DFT results

compound	case	theory	remark	segregation energy from a substitutional site in bulk IrAl (negative if bound) (most stable site) [eV]
Ru substituting for Al at the Σ3 (112)[1-10] symmetric tilt grain boundary in CsCl-type IrAl	one solute atom per 0.88 nm²	GGA-PBEsol	not checked against measurements	-1.15